First-principles data

DFT-LDA predicts that Au2CuAl [P4/mmm] has a bulk modulus of 171 GPa.
GGA-PBEsol predicts that Cs2AsCl5 [I4mm, no. 107] has a bulk modulus of 11 GPa.
GGA-PBEsol predicts that Sc4PAsBi2 [P2/m] has a bulk modulus of 80 GPa.
GGA-PBEsol predicts that SrMg6In2 [P4/mmm, no. 123] has a bulk modulus of 38 GPa.
GGA-PBEsol predicts that Ta4Cu3AgAl4 [P2/m, no. 10] has a bulk modulus of 180 GPa.
SevenNet-0 (machine-learned potential) predicts that Nb2Ti2CN3 [P2/m, no. 10] has a bulk modulus of 269 GPa.
GGA-PBEsol predicts that Gd3YO4F4 [Cm] has a bulk modulus of 139 GPa.
GGA-PBEsol gives tungsten triselenide (WSe3) [Pbcm, no. 57] a bulk modulus of 8 GPa.
PET-OMAD-S (machine-learned potential) predicts that MgZrP2 [R-3m, no. 166] has a bulk modulus of 86 GPa.
rigid-ion Morse (force field) predicts that Ba3Ti2SnO9 [P-3m1, no. 164] has a bulk modulus of 160 GPa.
GGA-PBEsol predicts that Ta3Pd [Cmmm, no. 65] has a bulk modulus of 216 GPa.
SevenNet-0 (machine-learned potential) gives Rb2CdF2I2 [I4/mmm, no. 139] a bulk modulus of 14 GPa.
PET-OMat-S (machine-learned potential) gives SrNiCuZn [R3m] a bulk modulus of 54 GPa.
HISS gives La2AlCd [P4/mmm, no. 123] a bulk modulus of 50 GPa.
r2SCAN+D3(BJ) predicts that V3Te2 [I4/mmm, no. 139] has a bulk modulus of 67 GPa.
HSE predicts that MgNbPt2 [P4/mmm] has a bulk modulus of 177 GPa.
AM05 predicts that Mg2CuAlSe4 [I-42m] has a bulk modulus of 56 GPa.
GGA-PBEsol gives CoCu2In [P4/mmm] a bulk modulus of 157 GPa.
r²SCAN predicts that GeSi4 [C2/m] has a bulk modulus of 92 GPa.
rVV10 predicts that SnSb4Se7 [P-3m1, no. 164] has a bulk modulus of 41 GPa.
PET-OMat-S (machine-learned potential) predicts that MgLaPt2P2 [P-3m1, no. 164] has a bulk modulus of 105 GPa.
PET-OMat-S (machine-learned potential) gives Si3Ni2 [I4/mmm, no. 139] a bulk modulus of 140 GPa.
GFN1-xTB (tight binding) gives Cu2CdI4 [P-42m, no. 111] a bulk modulus of 22 GPa.
GGA-PBEsol predicts that ZnSn2 [C2/m, no. 12] has a bulk modulus of 56 GPa.
GGA-PBEsol predicts that Cs4BeBi2 [R-3m] has a bulk modulus of 11 GPa.
GGA-PBEsol gives W3Ni2 [C2/m] a bulk modulus of 291 GPa.
PET-MAD-S 1.6 (machine-learned potential) gives KLiBe2Sb2 [P-3m1, no. 164] a bulk modulus of 36 GPa.
SevenNet-0 (machine-learned potential) predicts that AgZn2GaS4 [I-42m] has a bulk modulus of 64 GPa.
PET-MAD-S 1.6 (machine-learned potential) gives Fr2AgBiBr6 [Fm-3m] a bulk modulus of 27 GPa.
r²SCAN gives Sc3PS2 [Immm, no. 71] a bulk modulus of 103 GPa.
HSE predicts that AuBiO2 [C2/m] has a bulk modulus of 45 GPa.
PET-OMat-S (machine-learned potential) gives MoRu4Co [R3] a bulk modulus of 275 GPa.